DFT results

optB88-vdW gives In4Se3S (P3m1) (P3m1 order with 0% unlike pairs) (remark: doubtful: it includes the strain energy of another functional's geometry) an energy relative to the P3m1 order with 17% unlike pairs of -0.290 meV/atom.

r2SCAN meta-GGA gives YSc3Al2N6 (P3m1) (P3m1-type order, 25% pairs of dissimilar atoms) an energy relative to the P3m1 order with 17% unlike pairs of 1.559 meV/atom.

DFT-LDA gives ordered GaSe0.75S0.25 (P3m1) (P3m1-type order, 0% pairs of dissimilar atoms) (remark: doubtful: it includes the strain energy of another functional's geometry) an energy relative to the P3m1 order with 17% unlike pairs of 0.212 meV/atom.

DFT (PBEsol) gives ordered Mg0.5Zn0.5O (P3m1) (P3m1-type order, 33% pairs of dissimilar atoms) an energy relative to the P3m1 order with 17% unlike pairs of -2.435 meV/atom.

MACE-MPA-0 (machine-learned potential) gives MgZn2O3 (P3m1) (P3m1 order with 33% unlike pairs) an energy relative to the P3m1 order with 17% unlike pairs of -1.921 meV/atom.

rSCAN gives NbW2C3 (P-6m2) (P3m1-type order, 33% pairs of dissimilar atoms) (remark: doubtful: it includes the strain energy of another functional's geometry) an energy relative to the P3m1 order with 17% unlike pairs of -458.8 meV/atom.

SevenNet-0 (machine-learned potential) gives ordered Sn0.25Si0.25Ge0.5 (R3m) an energy relative to the P3m1 order with 17% unlike pairs of 3.321 meV/atom.

TPSS gives Ga2AlN3 (P3m1) (P3m1-type order, 33% pairs of dissimilar atoms) (remark: doubtful: it includes the strain energy of another functional's geometry) an energy relative to the P3m1 order with 17% unlike pairs of 0.374 meV/atom.

HSE06 hybrid DFT predicts that GaAl2N3 (P63mc) (remark: doubtful: it includes the strain energy of another functional's geometry) has an energy relative to the P3m1 order with 17% unlike pairs of 0.719 meV/atom.

GFN1-xTB (tight binding) gives Ga2AlAs3 (P3m1) (P3m1-type order, 33% pairs of dissimilar atoms) an energy relative to the P3m1 order with 17% unlike pairs of -8.268 meV/atom.

SevenNet-l3i5 (machine-learned potential) gives GaAlAs2 (P3m1) (P3m1 order with 50% unlike pairs) an energy relative to the P3m1 order with 17% unlike pairs of -2.408 meV/atom.

LAK gives Ga2AlSb3 (P63mc) (remark: doubtful: it includes the strain energy of another functional's geometry) an energy relative to the P3m1 order with 17% unlike pairs of 0.572 meV/atom.

DFT (PBE) predicts that Sc2GaN3 (P63/mmc) has an energy relative to the P3m1 order with 17% unlike pairs of 11.43 meV/atom.

PBE+D3 gives ordered Ga0.5Al0.5N (P3m1) (P3m1-type order, 33% pairs of dissimilar atoms) an energy relative to the P3m1 order with 17% unlike pairs of 0.134 meV/atom.